Within DFT-PBEsol, HfO8SiSn2 (Cmm2) is found to have a cell volume per atom of 11.1 A^3/atom.
Within r2SCAN+D4, ordered Ga0.2Al0.8N (I4/m) (pressure: 4 GPa) is found to have a cell volume per atom of 8.3 A^3/atom.